Calculated properties

ScAl₇N₈ (Cm, monoclinic), point defect Ta_Sc, ordered alloy, under the most favorable growth conditions for the defect, Δμ_Ta = -0.43 eV and Δμ_Sc = -1.46 eV relative to the elemental phases
functional: r²SCAN with HSE06 band edges
remark: the host itself is unstable; the chemical potentials are unsure; an unsure finite-size correction; not checked against measurements
formation energy at the VBM for charge state -3: 19.86 eV

B-Ta₂O₅ (C2/c, monoclinic), point defect Auᵢ, under the most favourable growth conditions for the dopant, Δμ_Au = 0 eV relative to the elemental phase
functional: r²SCAN with HSE06 band edges
remark: a lower state may be missing; an unsure finite-size correction; not checked against measurements
formation energy at the VBM for charge state +5: -5.41 eV
formation energy at the VBM for charge state +4: -4.16 eV

β-Si3N4 (P63/m), interstitial Mn, with the pure elements as reservoirs
functional: HSE06
remark: a lower state may be missing; a hybrid suits this metal reservoir poorly; not checked against measurements
formation energy at the VBM for charge state -3: 19.93 eV

monoclinic As₂Se₃ (P2₁/c, monoclinic), point defect Mgᵢ, under the most favourable growth conditions for the dopant, Δμ_Mg = -2.72 eV relative to the elemental phase
functional: r²SCAN+rVV10 with HSE06 band edges
remark: a lower state may be missing; not checked against measurements
formation energy at the VBM for charge state +2: -0.56 eV
formation energy at the VBM for charge state +1: 0.78 eV
energy of defect formation with the Fermi level at the gap centre: 1.44 eV

2H-MoTe₂, point defect Bi_Te, under the most favourable growth conditions for the dopant, Δμ_Bi = -0.14 eV and Δμ_Te = -0.35 eV relative to the elemental phases
functional: r²SCAN+rVV10 with HSE06 band edges
remark: not checked against measurements
formation energy at the VBM for charge state -1: 1.67 eV
energy of defect formation with the Fermi level at the gap centre: 1.07 eV

HfZrO₄ (P-1, triclinic), point defect Liᵢ, alloy with ordered site occupancies, growth conditions best suited to forming the defect, μ_Li − μ_Li(elemental) = -0.61 eV
functional: r²SCAN with HSE06 band edges + a polaron self-interaction correction
remark: a lower state may be missing; not checked against measurements
formation energy at the VBM for charge state 0: 1.63 eV

InN, point defect W_In, μ_W = -1.09 eV and μ_In = 0 eV, referenced to the elements
functional: r²SCAN with HSE06 band edges + a hydrogenic model with r²SCAN's band mass
remark: an unsure finite-size correction; not checked against measurements
formation energy at the VBM for charge state +2: -2.87 eV
formation energy at the VBM for charge state +1: -2.21 eV
formation energy at the VBM for charge state 0: -1.54 eV

tetragonal PbTiO₃ (P4mm, tetragonal), point defect In_Ti, under the most favourable growth conditions for the dopant, Δμ_In = -2.98 eV and Δμ_Ti = -8.05 eV relative to the elemental phases
functional: r²SCAN with HSE06 band edges
remark: not checked against measurements
formation energy at the VBM for charge state -1: 1.58 eV
energy of defect formation with the Fermi level at the gap centre: 0.05 eV

bixbyite In2O3 (Ia-3), interstitial Pt, in the growth that favours it most, with chemical potentials relative to the elements of 0 eV for Pt
functional: r²SCAN with HSE06 band edges + a hydrogenic model with r²SCAN's band mass
remark: a lower state may be missing; not checked against measurements
formation energy at the VBM for charge state +1: 2.65 eV
formation energy at the VBM for charge state 0: 5.23 eV

GaP, point defect Oᵢ, under the most favourable growth conditions for the dopant, Δμ_O = -3.2 eV relative to the elemental phase
functional: r²SCAN with HSE06 band edges
remark: a lower state may be missing; not checked against measurements
formation energy at the VBM for charge state 0: 1.88 eV
formation energy at the VBM for charge state -2: 5.90 eV
energy of defect formation with the Fermi level at the gap centre: 1.88 eV

cubic BP, point defect C_P, under the most favourable growth conditions for the dopant, Δμ_C = 0 eV and Δμ_P = -0.7 eV relative to the elemental phases
functional: r²SCAN with HSE06 band edges
remark: not checked against measurements
formation energy at the VBM for charge state -1: 2.46 eV
energy of defect formation with the Fermi level at the gap centre: 1.48 eV

rutile SnO₂, point defect Al_Sn, under the most favourable growth conditions for the dopant, Δμ_Al = -6.62 eV and Δμ_Sn = -3.41 eV relative to the elemental phases
functional: r²SCAN with HSE06 band edges
remark: the defect may not keep this charge in a larger cell; not checked against measurements
formation energy at the VBM for charge state +2: 2.58 eV

AlAs, point defect Moᵢ, under the most favourable growth conditions for the dopant, Δμ_Mo = -0.12 eV relative to the elemental phase
functional: r²SCAN with HSE06 band edges
remark: a lower state may be missing; an unsure finite-size correction; not checked against measurements
formation energy at the VBM for charge state +3: 1.63 eV

t-ZrO₂, point defect C_Zr, under the most favourable growth conditions for the dopant, Δμ_C = -1.89 eV and Δμ_Zr = -8.96 eV relative to the elemental phases
functional: r²SCAN with HSE06 band edges
remark: not checked against measurements
formation energy at the VBM for charge state -2: 11.53 eV
formation energy at the VBM for charge state -3: 16.15 eV
energy of defect formation with the Fermi level at the gap centre: 2.34 eV

ferroelectric LiTaO3 (R3c), interstitial Ru, in the growth that favours it most, with chemical potentials relative to the elements of 0 eV for Ru
functional: r²SCAN with HSE06 band edges
remark: a lower state may be missing; an unsure finite-size correction; not checked against measurements
formation energy at the VBM for charge state +6: -11.12 eV
formation energy at the VBM for charge state +5: -10.66 eV
formation energy at the VBM for charge state +4: -8.98 eV

beta-Ga₂O₃, point defect K_Ga, 4i site, CN = 6 (O), d_avg = 2.00 Å, optimal growth limit for incorporation, with μ_K − μ_K(elemental) = -2.65 eV and μ_Ga − μ_Ga(elemental) = -3.57 eV
functional: r²SCAN with HSE06 band edges
remark: a lower state may be missing; not converged with the cell's size; not checked against measurements
formation energy at the VBM for charge state -2: 9.49 eV
energy of defect formation with the Fermi level at the gap centre: 5.30 eV